Within SevenNet-l3i5 (machine-learned potential), Mo substituting for Ta in Be2Ta (Fd-3m) (1 in 8) is found to have a substitution energy of -0.70 eV.

C incorporated on the N sublattice (site 2 of 2) in Hf2TiN3 (#12) (1 in every 15 substituted) was studied in DFT-PBEsol, where its substitution energy equals 1.65 eV.

Nb incorporated on the Mo sublattice (site 1 of 3) in WMo3Se8 (#25) (1 in every 6 substituted) was studied in WC (remark: doubtful: it includes the strain energy of another functional's geometry), where its substitution energy equals -0.57 eV.

P incorporated on the O sublattice (site 2 of 3) in molybdenum trioxide-II (#11) (1 in every 24 substituted) was studied in DFT (LDA) (remark: doubtful: it includes the strain energy of another functional's geometry), where its substitution energy equals 4.64 eV.

Within PET-MAD-S 1.6 (machine-learned potential), Bi incorporated on the Te sublattice in a sheet of HfSTe (1 in every 12 substituted) is found to have a substitution energy of 1.85 eV.

Bi incorporated on the Sb sublattice in marcasite-type ruthenium diantimonide (1 in every 16 substituted) was studied in DFT-PBE (remark: doubtful: it includes the strain energy of another functional's geometry), where its substitution energy equals 0.56 eV.

O incorporated on the N sublattice (next to 3 Al and 1 In) in InAlN2 (#156) (1 in every 18 substituted) was studied in DFT-r2SCAN, where its substitution energy equals -1.34 eV.

Mo incorporated on the Hf sublattice in HfZrCN (#160) (1 in every 7 substituted) was studied in DFT-PBE, where its substitution energy equals 2.45 eV.

As substituting for Ge in hexagonal-diamond Ge (P63/mmc) (1 in 36) was studied in r2SCAN+D3(BJ) (remark: doubtful: it includes the strain energy of another functional's geometry), where its substitution energy equals 0.57 eV.

Vanadium incorporated on the Ti sublattice in HfZrTi2N4 (#2) (1 in every 8 substituted) was studied in DFT (LDA) (remark: doubtful: it includes the strain energy of another functional's geometry), where its substitution energy equals 1.68 eV.

Within PET-OMat-S (machine-learned potential), In incorporated on the Si sublattice in 3C-silicon carbide (1 in every 16 substituted) is found to have a substitution energy of 3.96 eV.

Within LAK, P incorporated on the Sb sublattice in B3 aluminum antimonide (1 in every 16 substituted) (remark: doubtful: it includes the strain energy of another functional's geometry) is found to have a substitution energy of -0.55 eV.

Zn incorporated on the Ga sublattice (4-fold site) in inverse spinel magnesium gallate (#74) (1 in every 16 substituted) was studied in DFT (LDA) (remark: doubtful: it includes the strain energy of another functional's geometry), where its substitution energy equals 3.22 eV.

P incorporated on the C sublattice in α-tantalum hemicarbide (1 in every 9 substituted) was studied in DFT-r2SCAN, where its substitution energy equals 2.02 eV.

Ni incorporated on the Cu sublattice in stannite-type copper manganese tin sulfide (1 in every 8 substituted) was studied in DFT-PBEsol, where its substitution energy equals 0.19 eV.

Sb incorporated on the Se sublattice in Sn3SeTe2 (#164) (biaxial ε∥ = -0.75% in (0001) ({111} in cubic indices), 1/4 substitution) was studied in DFT-PBEsol, where its substitution energy equals 0.99 eV.